First-principles data

Experiment gives CrF2 (distorted rutile, P21/c) an ordered moment of 3.96 μB (for Cr). DFT (PBE) gives chromous fluoride (#136) (remark: not the ground state) a density of states N(E) averaged over approximately E_F ± 0.2 eV of 0.457 states/eV per atom and a largest single-site spin moment (m_max) of 3.647 μ_B. DFT (PBE) predicts that FeCoCTe (#31) has a density of states N(E) averaged over approximately E_F ± 0.2 eV of 0.567 states/eV per atom. DFT (PBEsol) gives NiMnHf2 (#123) a density of states N(E) averaged over approximately E_F ± 0.2 eV of 0.726 states/eV per atom and an average electron speed at the Fermi level of 3.571 10⁵ m/s. DFT (PBE) gives MoW2Ge3Si3 (#8) (uniaxially strained by +1.5% along [001]) a density of states N(E) averaged over approximately E_F ± 0.2 eV of 0.154 states/eV per atom, an energy relative to the unstrained structure of 3.877 meV atom⁻¹ and a uniaxial stress (tension positive) of 5.485 GPa. DFT (PBEsol) gives CoFe7 (#229) (biaxial ε_∥ = +2%, (001) plane) a density of states N(E) averaged over approximately E_F ± 0.2 eV of 0.819 states/eV per atom, a spin polarisation near the Fermi level of 27.55 %, a largest single-site spin moment (m_max) of 2.371 μ_B, an energy relative to the unstrained structure of 7.974 meV atom⁻¹ and an average in-plane stress (tensile positive) of 5.864 GPa. DFT (r2SCAN) gives palladous oxide (#225) a density of states N(E) averaged over approximately E_F ± 0.2 eV of 0.617 states/eV per atom and an average electron speed at the Fermi level of 6.628 10⁵ m/s. DFT (PBE) gives GeSi3C3Sn (#156) a density of states N(E) averaged over approximately E_F ± 0.2 eV of 0.143 states/eV per atom. DFT (r2SCAN) predicts that NiTaHfSi2 (#119) has a density of states N(E) averaged over approximately E_F ± 0.2 eV of 0.793 states/eV per atom.